compound & space group & case & theory & computed energy gap [eV] \\
\hline
beryllium manganese sulfide (BeMnS2) & I-42d & at 4.5 GPa & DFT-HSE06 & 3.79 \\